Task: estimate the r2SCAN meta-GGA result for Pt2HgS3 (P-3m1).
Answer: bulk modulus 70 GPa